{"compound": "Fe₂Co₂N", "space_group": "P4/mmm", "method": "optB88-vdW", "average DOS within approximately ±0.2 eV of the Fermi level [states/eV per atom]": 0.989, "degree of spin polarisation around EF [%]": -32.68, "maximum site-projected spin moment [μB]": 2.289}